Simulation summary

formula; symmetry; system; functional; remark; defect formation energy [eV]
Pb3Se2Te; P-3m1; neutral Pb vacancy (next to 6 Se), 24-atom cell, from the pure elements; GGA-PBEsol; -; 2.16
cubic Ta₆GaSb; Pm3̄; neutral vacancy on the gallium sublattice (V_Ga), 32-atom cell, chemical potentials of the pure elements; r2SCAN+SOC; doubtful: it includes the strain energy of another functional's geometry; 4.72
rhombohedral LaBiAl₂O₆; R3; neutral vacancy on the oxygen sublattice (V_O) (site 2 of 2), 40-atom cell, chemical potentials of the pure elements; GGA-PBEsol; -; 5.02
monoclinic Na₂ScCrSe₄; P2/m; neutral vacancy on the sodium sublattice (V_Na) (site 2 of 2), 32-atom cell, chemical potentials of the pure elements; SOGGA11; doubtful: it includes the strain energy of another functional's geometry; 2.17
orthorhombic GeAl₂O₄; Ama2; neutral aluminum antisite on the germanium site (Al_Ge), 42-atom cell, chemical potentials of the pure elements; LDA; doubtful: it includes the strain energy of another functional's geometry; -1.17
TaRuSi; Pnma; neutral Ta vacancy, 24-atom cell, from the pure elements; optPBE-vdW; doubtful: it includes the strain energy of another functional's geometry; 2.93
tetragonal Cs₂MoCl₄I₂; I4/mmm; neutral vacancy on the chlorine sublattice (V_Cl), 36-atom cell, chemical potentials of the pure elements; HSE06; doubtful: it includes the strain energy of another functional's geometry; 1.58
Ca2RhIn3; R-3m; neutral In-on-Rh antisite, 24-atom cell, from the pure elements; r²SCAN; doubtful: the cell, or its vacuum, may be too small for this result; 0.49